Computed values

formula	space group	method	result
KNd2CuS4	Cmcm	r2SCAN meta-GGA	normalized first moment of the occupied S 3p projected density of states about the VBM -2.69 eV
orthorhombic K3InI4	Cmmm	r2SCAN+rVV10	normalized first moment of the occupied I 5p projected density of states about the VBM -1.67 eV
tetragonal zinc indium telluride (ZnIn2Te4)	I-42m	r2SCAN+rVV10	normalized first moment of the occupied Te 5s projected density of states about the VBM -10.82 eV; n(Te 5p) per atom summed over filled states 4.5; normalized first moment of the occupied Te 5p projected density of states about the VBM -2.22 eV
orthorhombic Rb2PbBr3Cl	Immm	r2SCAN+rVV10	normalized first moment of the occupied Br 4p projected density of states about the VBM -2.01 eV; n(Cl 3p) per atom summed over filled states 5.6; normalized first moment of the occupied Cl 3p projected density of states about the VBM -2.98 eV
Cs3Np2Cl9	R-3c	r2SCAN+U	normalized first moment of the occupied Cl 3p projected density of states about the VBM -2.99 eV
cubic TlAg3HfTe4	P-43m	r2SCAN+rVV10	normalized first moment of the occupied Hf 5d projected density of states about the VBM -2.22 eV; n(Te 5s) per atom summed over filled states 1.8; normalized first moment of the occupied Te 5s projected density of states about the VBM -10.86 eV; n(Te 5p) per atom summed over filled states 4.6; normalized first moment of the occupied Te 5p projected density of states about the VBM -2.27 eV
tetragonal Tl2ZnSnTe4	I-42m	r2SCAN+rVV10	normalized first moment of the occupied Sn 5s projected density of states about the VBM -7.99 eV; n(Sn 5p) per atom summed over filled states 2.3; n(Te 5s) per atom summed over filled states 1.8; normalized first moment of the occupied Te 5s projected density of states about the VBM -10.83 eV; n(Te 5p) per atom summed over filled states 4.5; normalized first moment of the occupied Te 5p projected density of states about the VBM -2.19 eV
rhombohedral NiGaV3Se8	R3m	r2SCAN meta-GGA	normalized first moment of the occupied V 3d projected density of states about the VBM -2.34 eV; n(Se 4p) per atom summed over filled states 4.5; normalized first moment of the occupied Se 4p projected density of states about the VBM -3.42 eV